Simulation summary

According to HSE, AlMo2Sb3 [P-4m2] has a net spin moment of 0.29 Bohr magnetons per atom.
According to r²SCAN, CrMo2NbO6 [R3] (in the unit cell of VMo2CrO6) (remark: doubtful) has a net spin moment of 0.10 Bohr magnetons per atom.
According to HSE12, Pt2MnMg [Pmmm] (under 3 GPa) has a net spin moment of 0.00 Bohr magnetons per atom.
At the r²SCAN+rVV10 level, NiCu3 [Pm-3m] (on the lattice of PtCu3) shows a net spin moment of 0.00 Bohr magnetons per atom.
According to HISS, Al3Cu2Mn [Cmmm] (remark: doubtful: it relaxed to a cell whose proportions differ from the given one's by over 8%) has a net spin moment of 0.00 Bohr magnetons per atom.
At the GGA-PBEsol level, PtReHfSe6 [P3m1] (in the unit cell of HfZrPtSe6) shows a net spin moment of 0.10 Bohr magnetons per atom.
According to optB86b-vdW, Ir6Co2Fe [P-31m] (remark: not the ground state) has a net spin moment of 0.61 Bohr magnetons per atom.
At the BEEF-vdW level, Fe2CoPb [F-43m] shows a net spin moment of 1.51 Bohr magnetons per atom.
At the HISS level, iron monosilicide (FeSi) [P6/mmm] shows a net spin moment of 1.23 Bohr magnetons per atom. Experiment gives FeSi (phase not stated) a saturation moment per atom of 0.1 μB (5 K, disordered alloy, per Fe atom, magnetisation measurements).
At the PBEsol+SOC level, MoMn2Al [Fm-3m] (-4.5% biaxial strain in the (001) plane, other dimensions held) shows a net spin moment of 0.26 Bohr magnetons per atom.
At the BEEF-vdW level, TiReSSe3 [P3m1] shows a net spin moment of 0.09 Bohr magnetons per atom.
According to optB86b-vdW, SnNi [P6_3/mmc] (in the unit cell of AuSn) has a net spin moment of 0.00 Bohr magnetons per atom.